First-principles data

formula; symmetry; case; functional; remark; result
silanol-terminated SiO2 (α-cristobalite, (101) face) with 4.9 single ≡Si–OH sites per nm²; -; "C atom (in C6H18ClSb2Si2; bonded to 3 H and Si; one of 6 alike) of the adsorbed product of the step O-SbCl2* + Sb(SiMe3)3 → O-SbCl(Sb(SiMe3)2)* + SiMe3Cl (earlier: SbCl3 binds at O-H and loses Cl as HCl), coverage 0.61 per nm²"; HSE06 ΔSCF on r2SCAN+rVV10 geometries; "not checked against measurements; the product may have lower forms; less sure, as electrons probably drifted into a level that the hole pulls down"; core-level C 1s binding-energy shift (relative to C bonded to 3 H and Si in gaseous Sb(SiMe3)3) 0.01 eV
trigonal Pd2Al3; P-3m1; suspended (10-10)-oriented film, 1.9 nm in thickness,, 16 atomic layers, both faces Al-terminated; PBEsol on rescaled r2SCAN geometries; -; N(EF) 0.233 states/(eV atom)
amorphous indium zinc oxide with an atomic In:Zn ratio of 2:1; -; "O atom (bonded to 4 In; 3.78 Å from the defect) (the lower in coupling of 2 such) at interstitial H (charge -1; as a hydroxyl; nearest metals In at 2.4 Å, In at 2.7 Å, In at 2.7 Å, In at 2.8 Å and Zn at 2.8 Å)"; LAK on r2SCAN geometries; "such values missed their lab check; a learned potential made the glass; the structure isn't a minimum in HSE06; it may ionize in a larger cell; metals trap two of the electrons, and in HSE06 such forms are almost never as stable as charge +1"; ¹⁷O NMR quadrupolar coupling parameter C_Q -1.41 MHz
hydroxylated α-Al2O3(0001) (15.3 bridging OH/nm²); -; "Si atom (in Cl4Si2; bonded to Cl and Si, and to 2 O of the surface) of the adsorbed product of the step O-H* + O-Si(SiCl3)Cl2* → (O)2Si(SiCl3)Cl* + HCl (earlier: Si2Cl6 binds at O-H and loses Cl as HCl; SiCl3 = trichlorosilyl), coverage 0.73 per nm²"; r2SCAN on r2SCAN+rVV10 geometries; the product may have lower forms; "initial-state Bader charge of Si (no core hole) 2.67 e; Bader charge of Si with the core hole (hole charge included) 1.98 e; ΔN_Bader of the adsorbate (core-hole state minus ground state, overestimates charge transfer) 0.45"